DFT results

Ta₅Cu [P4/mmm] by LDA => cell volume per atom 16.2 Å³/atom
Ba₃Sc₄O₉ [R3̄] by r2SCAN+rVV10 => cell volume per atom 14.3 Å³/atom
ScHfAu₂ [Fm3̄m] by r²SCAN => cell volume per atom 19.4 Å³/atom
FeIr₂Rh [I4̄m2], pressure: 4 GPa by LDA (remark: doubtful) => cell volume per atom 12.7 Å³/atom
RbScZnBr₆ [P312] by HSE => cell volume per atom 35.3 Å³/atom
alpha-Mg₂C₃, (001) plane strained biaxially by -3.6% by BEEF-vdW => cell volume per atom 12.3 Å³/atom
ordered ZnSe₀.₂₅Te₀.₇₅ [R3m] by GGA-PBEsol => cell volume per atom 26.5 Å³/atom
ordered Si₀.₅Ge₀.₂₅Sn₀.₂₅ [Cm] by LDA => cell volume per atom 24.0 Å³/atom